First-principles data

At the r²SCAN level, FeNi3 in Pmmn ((001) plane strained biaxially by -3%) shows a density of electronic states g(E) within roughly 0.2 eV on either side of the Fermi level of 0.632 states/eV per atom, an electron spin polarization in an energy window around EF of -58.19 % and a max. atomic spin moment ms of 3.017 μ_B. Experimentally, unstrained FeNi3 (phase not stated) has an ordered moment of 2.97 μB (for Fe, ordered alloy, order about 0.9 assumed, neutron diffraction).
At the r²SCAN level, Ni2RhIr7 in P3m1 shows a density of electronic states g(E) within roughly 0.2 eV on either side of the Fermi level of 1.308 states/eV per atom.
According to HSE06, mercury monoxide in Pm-3m (same cell size and shape as CdO) has a density of electronic states g(E) within roughly 0.2 eV on either side of the Fermi level of 0.256 states/eV per atom and a ⟨vF⟩ of 2.206 10⁵ m/s.
At the SG4 level, Ni3Ti2 in Cmcm (+3% [100] uniaxial strain) shows a density of electronic states g(E) within roughly 0.2 eV on either side of the Fermi level of 0.805 states/eV per atom, a strain energy Es of 6.744 meV/atom and a σ (uniaxial, tension positive) of 5.821 GPa.
At the MS-PBEl level, Cu4YMg in F-43m shows a density of electronic states g(E) within roughly 0.2 eV on either side of the Fermi level of 0.432 states/eV per atom.
At the PBEsol level, AlGa2NAs2 in P-3m1 (same cell size and shape as In2AlNAs2) shows a density of electronic states g(E) within roughly 0.2 eV on either side of the Fermi level of 0.417 states/eV per atom.
According to r²SCAN, ZnRu2Nb in Fm-3m has a density of electronic states g(E) within roughly 0.2 eV on either side of the Fermi level of 0.819 states/eV per atom, a ⟨vF⟩ of 3.743 10⁵ m/s, a Voigt–Reuss–Hill shear modulus of 91.51 GPa, a Hill-averaged Young's modulus of 243.1 GPa, an elastic stiffness coefficient c11 of 324.4 GPa and an elastic stiffness coefficient c12 of 191.4 GPa.
According to r²SCAN, Cr2VAl2N5 in R3m (remark: doubtful) has a density of electronic states g(E) within roughly 0.2 eV on either side of the Fermi level of 0.133 states/eV per atom, an electron spin polarization in an energy window around EF of -99.96 % and a max. atomic spin moment ms of 2.839 μ_B.
According to MS2, NiAs-type scandium monotelluride has a density of electronic states g(E) within roughly 0.2 eV on either side of the Fermi level of 0.753 states/eV per atom.
According to PBEsol, Co4MoTa5 in P4/mmm has a density of electronic states g(E) within roughly 0.2 eV on either side of the Fermi level of 1.071 states/eV per atom.
At the PBEsol level, LaAgSbF in P4/nmm (-1% uniaxial strain along [001]) shows a density of electronic states g(E) within roughly 0.2 eV on either side of the Fermi level of 0.036 states/eV per atom, a strain energy Es of 0.318 meV/atom and a σ (uniaxial, tension positive) of -0.412 GPa.
At the OFR2 level, CuCaO2 in Cmmm (biaxially strained by +3% in the (010) plane, cell otherwise fixed) shows a density of electronic states g(E) within roughly 0.2 eV on either side of the Fermi level of 0.277 states/eV per atom.
According to HSE06, GaNbTiC in P-6m2 has a density of electronic states g(E) within roughly 0.2 eV on either side of the Fermi level of 0.243 states/eV per atom, a Voigt–Reuss–Hill shear modulus of 121.3 GPa, a Hill-averaged Young's modulus of 296.6 GPa, an elastic stiffness coefficient c11 of 344.1 GPa, an elastic stiffness coefficient c12 of 108.2 GPa and an elastic stiffness coefficient c13 of 102.3 GPa.
At the r2SCAN+SOC level, Zn2Fe2LaC in P4/mmm shows a density of electronic states g(E) within roughly 0.2 eV on either side of the Fermi level of 0.605 states/eV per atom, a max. atomic spin moment ms of 2.520 μ_B and a highest atom-resolved orbital moment mL in absolute value of 0.083 μ_B.
According to r2SCAN+D3(BJ), ScIn2Te4 in R-3m has a density of electronic states g(E) within roughly 0.2 eV on either side of the Fermi level of 0.487 states/eV per atom.
According to LDA, ordered Zr0.5Ti0.5Ag4 in C2/m has a density of electronic states g(E) within roughly 0.2 eV on either side of the Fermi level of 0.500 states/eV per atom.
At the r²SCAN level, AuMgBa6 in I4/mmm shows a density of electronic states g(E) within roughly 0.2 eV on either side of the Fermi level of 1.132 states/eV per atom, a Voigt–Reuss–Hill shear modulus of 7.47 GPa, a Hill-averaged Young's modulus of 18.65 GPa, an elastic stiffness coefficient c11 of 21.40 GPa, an elastic stiffness coefficient c12 of 10.47 GPa and an elastic stiffness coefficient c13 of 6.87 GPa.
At the optB88-vdW level, Cu3NiMg2 in R-3m shows a density of electronic states g(E) within roughly 0.2 eV on either side of the Fermi level of 0.348 states/eV per atom.
At the rMS-RPBEl level, HoCoC in P42/mmc shows a density of electronic states g(E) within roughly 0.2 eV on either side of the Fermi level of 1.760 states/eV per atom, an electron spin polarization in an energy window around EF of -82.24 % and a max. atomic spin moment ms of 3.675 μ_B.
At the PBEsol level, LaRbAs in Imm2 shows a density of electronic states g(E) within roughly 0.2 eV on either side of the Fermi level of 0.728 states/eV per atom.
At the WC level, Fe3Zn2Ge in R-3m (same cell size and shape as Mg2Fe3Ge) shows a density of electronic states g(E) within roughly 0.2 eV on either side of the Fermi level of 0.775 states/eV per atom, an electron spin polarization in an energy window around EF of -64.92 % and a max. atomic spin moment ms of 2.118 μ_B.
At the r²SCAN level, ordered CaAl1.5Ga2.5 in C222 shows a density of electronic states g(E) within roughly 0.2 eV on either side of the Fermi level of 0.227 states/eV per atom.
According to HSE06, Pt2Ge3Se5 in R-3m (remark: doubtful) has a density of electronic states g(E) within roughly 0.2 eV on either side of the Fermi level of 0.360 states/eV per atom.
According to r²SCAN, MoGe in Pnma has a density of electronic states g(E) within roughly 0.2 eV on either side of the Fermi level of 0.296 states/eV per atom.
According to r²SCAN, Co3Cu3C2 in R32 has a density of electronic states g(E) within roughly 0.2 eV on either side of the Fermi level of 0.568 states/eV per atom, an electron spin polarization in an energy window around EF of -61.00 % and a max. atomic spin moment ms of 0.698 μ_B.
According to r²SCAN, Sr2Pd3ZnGe4 in P-4m2 (-0.5% uniaxial strain along [001]) has a density of electronic states g(E) within roughly 0.2 eV on either side of the Fermi level of 0.416 states/eV per atom, a strain energy Es of 0.040 meV/atom and a σ (uniaxial, tension positive) of -0.365 GPa.
At the PBEsol level, RuSrBa2Se6 in I4/m shows a density of electronic states g(E) within roughly 0.2 eV on either side of the Fermi level of 0.653 states/eV per atom, an electron spin polarization in an energy window around EF of -33.19 % and a max. atomic spin moment ms of 0.522 μ_B.
According to BEEF-vdW, AlCo3Ti2 in R-3m has a density of electronic states g(E) within roughly 0.2 eV on either side of the Fermi level of 0.968 states/eV per atom, a Voigt–Reuss–Hill shear modulus of 90.98 GPa, a Hill-averaged Young's modulus of 232.6 GPa, an elastic stiffness coefficient c11 of 322.8 GPa, an elastic stiffness coefficient c12 of 93.79 GPa and an elastic stiffness coefficient c13 of 109.6 GPa.
At the TM level, Sc5C in R-3m shows a density of electronic states g(E) within roughly 0.2 eV on either side of the Fermi level of 1.447 states/eV per atom.
According to BLYP, ordered La3In0.5Ga0.5 in P-6m2 (under 2 GPa) has a density of electronic states g(E) within roughly 0.2 eV on either side of the Fermi level of 1.222 states/eV per atom.
At the revTPSS level, MnFe2Pt2Ni5 in P4mm (-3.6% uniaxial strain along [001]) shows a density of electronic states g(E) within roughly 0.2 eV on either side of the Fermi level of 1.164 states/eV per atom, an electron spin polarization in an energy window around EF of -52.52 % and a max. atomic spin moment ms of 3.384 μ_B.
At the AM05 level, Pd2Pt2Ba2P3 in I-4m2 shows a density of electronic states g(E) within roughly 0.2 eV on either side of the Fermi level of 0.442 states/eV per atom.